{"formula": "YAu6In", "sg": "Pmm2", "xc": "r2SCAN", "energy of formation [eV/atom]": -0.42}
{"formula": "AgBiGe2S6", "sg": "C2/c", "xc": "r2SCAN", "energy above hull [meV/atom]": 53, "cohesive energy [eV/atom]": 3.39, "density [g/cm³]": 4.59, "formation energy with spin-orbit coupling [eV/atom]": -0.290}